PBE, from the Fermi surface run on ReAgAl (P4/nmm) finished: average plasma frequency = 4.02 eV
r²SCAN+rVV10, from the Fermi surface run on hexagonal CoHf2Te2 (P6_3/mmc) finished: average plasma frequency = 2.46 eV
r²SCAN, from the Fermi surface run on orthorhombic CsRbAu (Cmcm) finished: average plasma frequency = 2.27 eV
r²SCAN, from the Fermi surface run on rhombohedral Y2Ru2Te (R-3m) finished: average plasma frequency = 3.14 eV
r²SCAN, from the Fermi surface run on rhombohedral Cu3S8 (R-3) finished: average plasma frequency = 4.16 eV
r²SCAN, from the Fermi surface run on orthorhombic Ti3B4 (Immm) finished: average plasma frequency = 4.04 eV
r²SCAN+rVV10, from the Fermi surface run on orthorhombic Ba2HgCd2Bi3 (Cmcm) finished: average plasma frequency = 3.16 eV
r²SCAN, from the Fermi surface run on orthorhombic YPd2Ga (Pnma) finished: average plasma frequency = 3.51 eV
r²SCAN, from the Fermi surface run on orthorhombic YZrNi2Ge4 (Immm) finished: average plasma frequency = 3.17 eV
r²SCAN, from the Fermi surface run on Mn3GeN (I4/mcm) finished: average plasma frequency = 3.29 eV
r²SCAN, from the Fermi surface run on tetragonal TaTe4 (P4/mcc) finished: average plasma frequency = 2.37 eV
r²SCAN, from the Fermi surface run on Ti2Mo2AlC3 MAX phase finished: average plasma frequency = 2.76 eV
r²SCAN, from the Fermi surface run on orthorhombic TiRh (Cmcm) finished: average plasma frequency = 2.43 eV
r²SCAN+rVV10, from the Fermi surface run on orthorhombic Hf3InH2 (Ama2) finished: average plasma frequency = 3.60 eV
r²SCAN+rVV10, from the Fermi surface run on tetragonal Zr5NiAl2 (I4/mcm) finished: average plasma frequency = 2.63 eV
r²SCAN, from the Fermi surface run on tetragonal RhCuBe2 (P4/mmm) finished: average plasma frequency = 6.69 eV